Simulation summary

r2SCAN gives β-digallium triselenide (No. 9) a total (electronic + ionic) dielectric constant of 10.5.

r²SCAN+rVV10 gives rhombohedral ordered Hg₀.₂Cd₀.₈Te (No. 160) a total (electronic + ionic) dielectric constant of 12.5.

r²SCAN0 predicts that triclinic SrZnZr₇O₁₆ (No. 1) has a total (electronic + ionic) dielectric constant of 18.4.

HSE06 predicts that orthorhombic lanthanum dititanate (No. 36) has a total (electronic + ionic) dielectric constant of 61.7. Experimentally, La2Ti2O7 (P21) has a static permittivity of 47 (ceramic, at 7.8 GHz).

HSE06 gives orthorhombic Tb(SeO₃)Cl (No. 62) a total (electronic + ionic) dielectric constant of 8.1.

r²SCAN, with HSE06's ε∞ predicts that orthorhombic YMoO₃ (No. 62) has a total (electronic + ionic) dielectric constant of 18.9.

r2SCAN gives double perovskite LiBa₂ReO₆ a total (electronic + ionic) dielectric constant of 25.0.

HSE06 predicts that rhombohedral Bi₃ScO₆ (No. 148) has a total (electronic + ionic) dielectric constant of 29.3.

r2SCAN predicts that PrVO4 (I41/amd) has a total (electronic + ionic) dielectric constant of 10.5.

r²SCAN+rVV10 predicts that rhombohedral ZnGaPS (No. 160) has a total (electronic + ionic) dielectric constant of 9.9.

r²SCAN+U, with HSE06's ε∞ gives cubic MgNi₃O₄ (No. 221) a total (electronic + ionic) dielectric constant of 11.0.

HSE06 gives monoclinic yttrium oxyorthogermanate (No. 15) a total (electronic + ionic) dielectric constant of 9.4.

r²SCAN+U, with HSE06's ε∞ predicts that NiZr(BO3)2 (R-3) has a total (electronic + ionic) dielectric constant of 12.2.

HSE06 predicts that cubic lanthanum aluminum oxide (No. 221) has a total (electronic + ionic) dielectric constant of 34.4. In the lab, LaAlO3 (phase not stated) shows a static permittivity of 24.

r2SCAN predicts that Ta3N5 (Cmcm) has a total (electronic + ionic) dielectric constant of 42.5.

r²SCAN, with PBEsol+U's ε∞ predicts that orthorhombic Ca₃Mo₂O₇ (No. 36) has a total (electronic + ionic) dielectric constant of 18.6.